Calculated properties

monoclinic NiAg2CuO4 in P2/m, #10 by r²SCAN -> largest atomic spin magnetic moment 0.864 Bohr magnetons
rhombohedral Y6IrS12 in R-3, #148 by r²SCAN (remark: doubtful: two programs disagree under PBEsol) -> largest atomic spin magnetic moment 0.859 Bohr magnetons
tetragonal GdAgSe2 in I41md, #109 by GGA-PBEsol -> largest atomic spin magnetic moment 6.739 Bohr magnetons
trigonal VW3S4Te4 in P3m1, #156 by LDA (remark: doubtful) -> largest atomic spin magnetic moment 0.472 Bohr magnetons
trigonal MnSe in P-3m1, #164, (0001) plane strained biaxially by -1% by LDA (VWN) -> largest atomic spin magnetic moment 3.843 Bohr magnetons
tetragonal MnMoO4 in P4/nbm, #125 by r²SCAN (remark: not the ground state) -> largest atomic spin magnetic moment 4.533 Bohr magnetons, optical transition energy (median) 5.715 eV
monoclinic Hf2VS2Se4 in Cm, #8 by HSE06+D3(BJ) -> largest atomic spin magnetic moment 1.710 Bohr magnetons
Cu2MnSn in Fm-3m, spins parallel by GGA-PBEsol -> largest atomic spin magnetic moment 3.571 Bohr magnetons, electronic density of states near the Fermi level (within about 0.4 eV) 0.383 states/eV per atom, spin polarisation near the Fermi level -32.26 % [experimental value: Cu2MnSn (Heusler, Fm-3m): ordered moment = 4.1 μB (for Mn)]
tetragonal Ca2CuAgMnO2S2 in I-4m2, #119 by GGA-PBEsol (remark: doubtful) -> largest atomic spin magnetic moment 3.523 Bohr magnetons
trigonal NaTi2Cl6 in P-31m, #162 by SCAN -> largest atomic spin magnetic moment 1.267 Bohr magnetons
rhombohedral Ag2Cr3NbS8 in R-3m, #166, uud state by LDA -> largest atomic spin magnetic moment 2.429 Bohr magnetons, energy relative to the ferromagnetically initialized state 25.88 meV per Cr atom
monoclinic Na3Mn2BiO6 in C2/m, #12, 15 GPa by r2SCAN+rVV10 -> largest atomic spin magnetic moment 3.591 Bohr magnetons